| Compound | System | Method | Remark | Result |
|---|---|---|---|---|
| W (110), bare | reaction SiH3(NiPr2) → SiH2(NiPr2)* + H* (SiH3(NiPr2) = (diisopropylamino)silane) at a full inhibitor layer of aniline (bound by aniline → C6H6N* + ½ H2; 2.7 per nm²), less one molecule per cell,, A = 1.48 nm², P = 10 Pa | transition-state theory on rev-vdW-DF2//r2SCAN+rVV10 | not checked against measurements; with estimated vibrations | base-10 logarithm of the unimolecular rate constant from the adsorbed state in s⁻¹ at 250 °C 11.5 |
| Cu (111), bare | reaction C8H18O3P* + H2O → OctPO3H2 + OH* at a full inhibitor layer of octylphosphonic acid (bound by OctPO3H2 → PC8H18O3* + ½ H2; 5.4 per nm²), 1.48 nm² periodic slab model | r2SCAN+rVV10 | an unconfirmed saddle; other bonds change too | QTAIM charge of the reacting H atom at the transition state 0.65 e |